DFT results

Task: estimate the r2SCAN+rVV10 result for a (110) slab of NiRuSi2 (about 8 Å thick, with vanadium in place of the outermost ruthenium).
Answer: calculated electronic band gap 0.00 eV

Task: estimate the HSE06@PBE result for the (110) facet of beta-Ga2O3 (12.0 Å thick film).
Answer: calculated electronic band gap 3.45 eV
Experiment gives bulk Ga2O3 (C2/m) a band gap of 4.85 eV (300 K).